{"formula": "InHgTlI2", "sg": "P2_1/m, #11", "xc": "r2SCAN+rVV10", "thallium electric field gradient (V_zz) [×10²¹ V/m²]": 2.35, "EFG asymmetry parameter η at the Tl site": 0.60, "mercury electric field gradient (V_zz) [×10²¹ V/m²]": 3.51, "EFG asymmetry parameter η at the Hg site": 0.77, "abs(C_Q) for Hg [MHz]": 32.9, "highest Hg NQR frequency [MHz]": 18.0}
{"formula": "Sn4Pd3IrSc2", "sg": "P-4m2, #115", "xc": "DFT-r2SCAN", "iridium electric field gradient (V_zz) [×10²¹ V/m²]": -12.4, "EFG asymmetry parameter η at the Ir site": 0.00}